Simulation summary

Formula, Symmetry, System, Functional, Remark, Result
HfTiSi2O8, Pm, "Zr substituting for Hf, 1 in 4", PBEsol, -, lattice constant a 4.411 angstrom; lattice parameter b 2.893 angstrom; c 9.025 angstrom; average bond length at the dopant site (6 nearest neighbors) 2.056 angstrom; volume change per atom 0.166 %
Sr2Pt3GaSi4, P-4m2, "neutral V_Si (site 3 of 3), 30-atom cell, from the pure elements", PBEsol, -, E_f 1.66 eV
CaZnPH, P63mc, "(11-20) surface, 9.9 Å film", PBEsol, -, ionisation energy 4.07 eV
TaCuGe, Pnma, "(001) surface, 11.1 Å film", r2SCAN, -, density of states N(E) averaged over approximately EF ± 0.2 eV 0.442 states/eV per atom
rock-salt NbC, -, "Mn_Nb, 1 in 16", r2SCAN+rVV10, doubtful, net μ_spin per cell 2.397 μ_B
Ga3BN3P, P3m1, "(11-20) facet, 7.9 Å film", HSE06, -, surface energy 1.47 J m⁻²
full-Heusler LiIrGa2, -, "Sn_Ga, 1 in 16", PET-OMAD-S (machine-learned potential), -, energy of substitution 0.55 eV
Sc5Si2Sb, Fmmm, "neutral Si_Sb, 32-atom cell", HISS, -, density of states N(E) averaged over approximately EF ± 0.4 eV 0.816 states/eV per atom
Na2TiF6, P-31m, "neutral Li interstitial, 27-atom cell, from the pure elements", r2SCAN+D3(BJ)-ATM, -, E_f -1.90 eV
Pb3Sn2S2Te3, Cm, "(010) facet, 8.7 Å film", rev-vdW-DF2, -, electron affinity (EA) 3.97 eV
VPd2NiGe2, P2_1/m, "(001) facet, 21.6 Å film", PBEsol, -, surface energy 1.99 J m⁻²
AgZn2GaO4, I-42m, -, SevenNet-0 (machine-learned potential), -, compression modulus 118 GPa
SiSbTe3, R-3, -, SevenNet-l3i5+D3(BJ) (machine-learned potential), -, polycrystalline shear modulus in the Voigt-Reuss-Hill approximation 15.24 GPa; E_Hill 38.98 GPa; elastic constant C11 55.65 GPa; elastic constant C12 20.22 GPa; elastic constant C13 18.69 GPa; elastic constant C33 41.10 GPa
La2NiCuO6, R-3, "(11-20) facet, 10.9 Å film", r2SCAN, -, surface energy 1.18 J m⁻²
HfAuAl, F-43m, "neutral Al_Au, 48-atom cell", r2SCAN, "doubtful: the moment doesn't fit the electron count, so bands are partly filled on this k-mesh", theoretical widest gap in the density of states around EF 0.482 eV; theoretical occupied-unoccupied gap 0.000 eV
Ga12Sn3Sb6Te2S, Fmm2, -, PBEsol, -, formation energy from the elements -0.11 eV per atom